First-principles data

Task: estimate the r2SCAN+rVV10 result for NbRh3 (100) deposited on As2Te3 (001).
Answer: shortest nearest-neighbor distance across the interface 2.35 Å and interface dipole Δ 0.489 eV

Task: estimate the r2SCAN+rVV10 result for V3B4 (001) deposited on NaYS2 (0001).
Answer: shortest nearest-neighbor distance across the interface 2.50 Å and interface dipole Δ 2.82 eV

Q: What does r2SCAN+rVV10 give for Pm-3m LaPd3(111) on Pnma SrCaGe(100)?
A: The shortest nearest-neighbor distance across the interface is 2.50 Å and the interface dipole Δ is 1.51 eV.

Task: estimate the r2SCAN+rVV10 result for Na (110) deposited on Ta2N (0001), fit 2.
Answer: shortest nearest-neighbor distance across the interface 2.28 Å

Q: What does r2SCAN+rVV10 give for Th (100) deposited on PrN (100)?
A: The shortest nearest-neighbor distance across the interface is 2.33 Å and the interface dipole Δ is 0.603 eV.

Task: estimate the r2SCAN+rVV10 result for I4/mcm CoSn2(101) on C2/c BiVO4(010).
Answer: shortest nearest-neighbor distance across the interface 1.94 Å and interface dipole Δ -0.620 eV

Task: estimate the r2SCAN+rVV10 result for ScPt3 (110) deposited on cubic CdS (110).
Answer: shortest nearest-neighbor distance across the interface 2.29 Å and interface dipole Δ -0.0123 eV

Q: What does r2SCAN+rVV10 give for Nb2GaC (0001) deposited on InSb (111)A?
A: The shortest nearest-neighbor distance across the interface is 2.88 Å.

Q: What does r2SCAN+rVV10 give for Fm-3m Al(111) on Fd-3m C(111), fit 2?
A: The shortest nearest-neighbor distance across the interface is 2.08 Å.

Task: estimate the r2SCAN+rVV10 result for Ag (110) deposited on BiInO3 (100).
Answer: shortest nearest-neighbor distance across the interface 2.24 Å and interface dipole Δ -0.282 eV

Q: What does r2SCAN+rVV10 give for TmAu (110) deposited on InGaAs2 (100) [zincblende (110)]?
A: The shortest nearest-neighbor distance across the interface is 2.79 Å and the interface dipole Δ is -0.807 eV.

Task: estimate the r2SCAN+rVV10 result for Pt (111) deposited on RbLaO2 (10-14), fit 3.
Answer: shortest nearest-neighbor distance across the interface 2.02 Å and interface dipole Δ 2.92 eV